DFT results

HoPdZn (P-62m); r2SCAN; width of hyperbolic range 0.00 eV; mean interband ε2 from 800 to 2500 nm 48